{"formula": "AlZnCuAu", "sg": "F-43m", "xc": "PET-OMat-S (machine-learned potential)", "frequency of the lowest Γ-point optical mode (negative values denote imaginary frequencies) [cm⁻¹]": 95.23}
{"formula": "PdZr2Ge", "sg": "P4/mmm", "xc": "DFT-PBEsol", "frequency of the lowest Γ-point optical mode (negative values denote imaginary frequencies) [cm⁻¹]": 96.25}
{"formula": "ZnBeTe2", "sg": "Pmn21", "case": "under uniaxial strain of +2.4% in the [001] direction", "xc": "DFT (r2SCAN)", "frequency of the lowest Γ-point optical mode (negative values denote imaginary frequencies) [cm⁻¹]": 54.57, "mean high-frequency relative permittivity": 7.372, "long-wavelength refractive index n∞ averaged over polarisation directions": 2.715}
{"formula": "MgCaBaTe3", "sg": "Cmcm", "case": "+3% (100) biaxial strain, out-of-plane dimension fixed", "xc": "DFT-PBEsol", "frequency of the lowest Γ-point optical mode (negative values denote imaginary frequencies) [cm⁻¹]": 23.73, "mean high-frequency relative permittivity": 6.496, "long-wavelength refractive index n∞ averaged over polarisation directions": 2.549}
{"formula": "Zn2Al", "sg": "Cmmm", "case": "on the lattice of Ag2Al", "xc": "DFT (r2SCAN)", "frequency of the lowest Γ-point optical mode (negative values denote imaginary frequencies) [cm⁻¹]": 42.30}
{"formula": "ZnHg3CdS5", "sg": "R3m", "xc": "DFT (r2SCAN)", "frequency of the lowest Γ-point optical mode (negative values denote imaginary frequencies) [cm⁻¹]": 18.31}
{"formula": "Cu2CaSiSe4", "sg": "I-42m", "case": "same cell size and shape as CaCu2SiS4", "xc": "HSEsol", "frequency of the lowest Γ-point optical mode (negative values denote imaginary frequencies) [cm⁻¹]": -56.07}
{"formula": "Al5N4P", "sg": "Imm2", "xc": "hybrid DFT (HSE06)", "frequency of the lowest Γ-point optical mode (negative values denote imaginary frequencies) [cm⁻¹]": 156.1}
{"formula": "CaSe3", "sg": "Aea2", "xc": "DFT-PBEsol", "frequency of the lowest Γ-point optical mode (negative values denote imaginary frequencies) [cm⁻¹]": -57.86}
{"formula": "AuAs", "sg": "Cmcm", "case": "same cell size and shape as AuSb", "xc": "DFT (r2SCAN)", "frequency of the lowest Γ-point optical mode (negative values denote imaginary frequencies) [cm⁻¹]": -50.23}
{"formula": "chalcopyrite CuAlS2", "sg": "I-42d", "xc": "hybrid DFT (HSE06)", "frequency of the lowest Γ-point optical mode (negative values denote imaginary frequencies) [cm⁻¹]": 79.23}
{"formula": "Ta2O5", "sg": "Pmmn", "case": "under uniaxial strain of +3% in the [010] direction", "measured": "Ta2O5 (phase not stated): thermal conductivity 0.2 W/(m K) (thin film coating, photothermal displacement)", "xc": "DFT-PBEsol", "frequency of the lowest Γ-point optical mode (negative values denote imaginary frequencies) [cm⁻¹]": 22.15, "average κL at room temperature [W/(m K)]": 10.21, "mean κ_lat of the monoisotopic crystal at room temperature [W/(m K)]": 10.21}
{"formula": "YSi", "sg": "Cmcm", "case": "same cell size and shape as LuSi", "xc": "DFT (r2SCAN)", "frequency of the lowest Γ-point optical mode (negative values denote imaginary frequencies) [cm⁻¹]": 171.2}
{"formula": "CrB3", "sg": "R-3m", "case": "same cell size and shape as ReB3", "xc": "DFT (r2SCAN)", "frequency of the lowest Γ-point optical mode (negative values denote imaginary frequencies) [cm⁻¹]": 175.2}
{"formula": "ZnNb5", "sg": "P-62m", "xc": "PET-OMAD-S (machine-learned potential)", "frequency of the lowest Γ-point optical mode (negative values denote imaginary frequencies) [cm⁻¹]": -75.72}
{"formula": "CuPt-ordered AlGaAs2", "case": "pressurized to 1.5 GPa", "measured": "Al0.5Ga0.5As (alloy, F-43m) at ambient pressure: thermal conductivity 11 W/(m K) (alloy)", "xc": "DFT (r2SCAN)", "frequency of the lowest Γ-point optical mode (negative values denote imaginary frequencies) [cm⁻¹]": 66.21, "average κL at room temperature [W/(m K)]": 45.32, "lattice thermal conductivity perpendicular to the c axis at room temperature [W/(m K)]": 47.46, "κL along the c axis at room temperature [W/(m K)]": 41.05, "mean κ_lat of the monoisotopic crystal at room temperature [W/(m K)]": 46.11}
{"formula": "AgSbSn2", "sg": "P4/mmm", "xc": "PET-MAD-S 1.6 (machine-learned potential)", "remark": "doubtful: it relaxed to a cell whose proportions differ from the given one's by over 8%", "frequency of the lowest Γ-point optical mode (negative values denote imaginary frequencies) [cm⁻¹]": -45.22}
{"formula": "Ir2NbAlCa", "sg": "I-4m2", "xc": "PET-OMat-S (machine-learned potential)", "frequency of the lowest Γ-point optical mode (negative values denote imaginary frequencies) [cm⁻¹]": 114.6}
{"formula": "Y2Si", "sg": "R-3m", "xc": "rev-vdW-DF2", "frequency of the lowest Γ-point optical mode (negative values denote imaginary frequencies) [cm⁻¹]": 132.0}
{"formula": "CaCu5-type Pt5Sr", "case": "(10-10) in-plane biaxial strain of +1.2%", "xc": "DFT (r2SCAN)", "frequency of the lowest Γ-point optical mode (negative values denote imaginary frequencies) [cm⁻¹]": 59.66}
{"formula": "BiGaMg", "sg": "F-43m", "xc": "DFT-PBEsol", "frequency of the lowest Γ-point optical mode (negative values denote imaginary frequencies) [cm⁻¹]": 63.00}
{"formula": "Al4CuNiIr2", "sg": "Cmmm", "xc": "DFT-PBEsol", "frequency of the lowest Γ-point optical mode (negative values denote imaginary frequencies) [cm⁻¹]": 83.58, "e-ph coupling constant": 0.252, "300 K electron mean free path [nm]": 19.45}
{"formula": "Al3InP4", "sg": "P3m1", "xc": "DFT-PBEsol", "frequency of the lowest Γ-point optical mode (negative values denote imaginary frequencies) [cm⁻¹]": 56.41}
{"formula": "LiF", "sg": "Fm-3m", "case": "+0.8% biaxial strain in the (110) plane", "measured": "unstrained LiF (Fm-3m): thermal conductivity 0.113 W/(cm K) (single crystal, at 273 or 293 K)", "xc": "DFT-PBEsol", "frequency of the lowest Γ-point optical mode (negative values denote imaginary frequencies) [cm⁻¹]": 292.4, "average κL at room temperature [W/(m K)]": 12.38, "mean κ_lat of the monoisotopic crystal at room temperature [W/(m K)]": 12.45}